Compound; Symmetry; Case; Theory; Remark; Result
hexagonal La2O3; P-3m1, no. 164; substitutional Si on the La site paired with substitutional Sr on the La site; r2SCAN; -; "complex binding energy for (Si_{La}-Sr_{La})^{0} formed from Si_{La}^{1+} + Sr_{La}^{1-} (positive if bound) 0.33 eV; complex binding energy for (Si_{La}-Sr_{La})^{2-} formed from Si_{La}^{1-} + Sr_{La}^{1-} (positive if bound) 0.00 eV"
Zn4TeSe3; P-43m; -; r²SCAN+rVV10; -; computed energy gap 1.6 eV
Al2Ca2O5; Fmmm, no. 69; substitutional La on the Ca site, in the growth environment that most promotes this defect; r²SCAN with HSE06 band edges; -; energy of formation for net charge +1 with the electron chemical potential at the VBM -2.92 eV
Ge3O4; P4_2/mbc, no. 135; H at an interstitial site; r²SCAN with HSE06 band edges; -; "zero-phonon line (ZPL) for electron capture at q = 0 1.67 eV; d_FC (electron capture, initial charge state 0) 0.96 eV; mean energy of the phonons coupled to electron capture by a center of charge 0 73 meV; Huang–Rhys factor S (lower bound, electron capture, q = 0) 13.2; classical NMP barrier (e⁻ capture, initial charge state 0) 0.13 eV; peak photon energy emitted if electron capture by the 0 charge state is radiative 0.71 eV"
Br6CaLiY; P-31c, no. 163; antisite Li on the Ca sublattice, in the growth environment that most promotes this defect; r²SCAN+rVV10 with HSE06 band edges; further charges may be stable; energy of defect formation with the Fermi level at the gap centre 0.15 eV
Al2CaO4; P2_1/m, no. 11; Al self-interstitial; r²SCAN with HSE06 band edges; -; "N_unpaired (q = +3) 0.00; N_unpaired (q = +2) 1; N_unpaired (q = +1) 0.00; N_unpaired (q = 0) 1; N_unpaired (q = -1) 0.00"
ordered Mg0.25Zn0.75O(100); Pmn2_1, no. 31; MgZnO2 termination above Zn2O2, from the bulk band edges; r2SCAN; -; VBM depth below vacuum 5.8 eV
Ti1.25Sc3.75Ge4; Pnma, no. 62; random solid solution; r2SCAN; The cell didn't keep the structure that is given, since it was strained by 7%, so its values are those of a distorted form; "ΔH_mix 21.5 meV atom⁻¹; interaction parameter Ω 0.207 eV per shared site; net spin magnetization 0.10 μB per atom; ρ_calc 5.11 g/cm^3; excess volume relative to Vegard's law 0.6 %"
AuCu3-type Pt3Y(100); -; 2 Pt termination above YPt; r2SCAN; -; vacuum work function 5.2 eV
AgSbAsO6; C2/c; (11-3) surface, ending in O over half a plane of Ag, AsO2 and O, from the bulk band edges; r2SCAN; -; E_vac − E_CBM 6.8 eV
K3NbS4; Pnma; (011) surface, ending in S over S; r²SCAN+rVV10; -; surface energy σ 0.4 J m⁻²
Ga2Mg4Sr(010); Cmmm, no. 65; a half layer of Sr termination above Ga; r2SCAN; -; surface energy σ 1.0 J m⁻²